DFT results

* fully dehydroxylated α-quartz SiO2(0001) face with surface siloxane bridges, Si atom (in C3H9Si; bonded to 3 C, and to O of the surface) of the adsorbed product of the step SiMe3(NMe2) → SiMe3* + NMe2*, coverage 0.70 per nm²: HSE06 ΔSCF on r²SCAN+rVV10 geometries (remark: not checked against measurements; the product may have lower forms) Si 2p3/2 core-electron binding energy shift (ΔCEBE) from Si attached to N and 3 C in an isolated Me3SiNMe2 molecule 0.61 eV
* RhSi [No. 62], Au_i diffusion, axes b < a < c: r2SCAN Bader charge of Au in the lowest-energy configuration -0.81 e, μ(Au) in the lowest-energy state 0 μB, relaxation volume in the lowest-energy state 24.9 Å3, shortest Au–Si interatomic distance in the most stable configuration 2.38 angstrom, shortest Au–Rh interatomic distance in the most stable configuration 2.60 angstrom
* amorphous In-Ga oxide (In:Ga = 1:2), Ga atom (bonded to 4 O; to 5 O without the defect; 2.25 Å from the defect) at an O vacancy (charge +2; the missing O was bonded to 2 In and 2 Ga; nearest metals In at 2.0 Å, Ga at 2.3 Å, Ga at 2.4 Å, In at 2.5 Å and In at 3.5 Å): r2SCAN (remark: not checked against measurements; a learned potential made the glass; without the cell's charged background, about 0.2 eV higher per unit of positive charge; with the core hole its sign may differ) initial-state Ga 1s core-level binding energy shift relative to the Ga average in the defect-free film 0.06 eV, Ga 1s binding energy shift in the initial-state approximation, relative to the same atom without the defect 0.22 eV
* amorphous indium zinc oxide with an atomic In:Zn ratio of 1:2, O atom (bonded to 1 In and 4 Zn; 3.07 Å from the defect) at an O vacancy holding one H (charge +1; as H on metal; the missing O was bonded to 2 In and 2 Zn; nearest metals Zn at 1.9 Å, In at 2.1 Å, In at 2.2 Å, Zn at 2.7 Å and Zn at 3.4 Å): LAK on r²SCAN geometries (remark: such values missed their lab check; a learned potential made the glass; includes a lasting rearrangement of the glass; the sign means little, as η is near 1) ¹⁷O C_Q -1.28 MHz
* bare WC(0001), ending in W, ordered monolayer of the thiol C10H5F17S (R-SH → RS* + ½ H2, R = 1H,1H,2H,2H-perfluorodecyl), 2.73 molecules per nm², 1 per cell: rev-vdW-DF2 (remark: this kind of calculation missed its lab check; such changes were mostly too negative) coating-induced work function change -1.34 eV
* glassy Al2SiO5, reaction Si-O + H2 → Si-H + H-O of one molecule with one Si-O bond, at one 1.57 Å bond picked for a low transition state, with the attacked Si bonded to 4 O, and the leaving O to 1 Si and 1 Al at an angle of 121° to the bond: rev-vdW-DF2 on r²SCAN+rVV10 geometries (remark: not checked against measurements; a learned potential made the glass; the search is unsure in glasses with a metal) pre-reaction complex (PRC) formation energy from the free gas molecule and the empty glass host 0.19 eV
* Pca2₁ Hf0.5Zr0.5O2 with Al on 3.12% and P on 3.12% of the cation sites, stress-free, one quasi-random Hf15Zr15AlPO64 cell: r2SCAN (remark: not checked against measurements) unit-cell parameter a 5.297 angstrom, unit-cell dimension along the b axis 5.051 angstrom, unit-cell parameter c 5.068 angstrom
* a 6-atom Bi cluster on a free monolayer of MoS2, with one top S in 16 missing, unreacted with the surface: PBEsol (remark: the same calculation in r2SCAN+rVV10 missed its lab check; only one of the forms has an atom in the vacancy; the flat form isn't level) energy difference between heaped or upright and flat-lying structures (former minus latter) -3.59 eV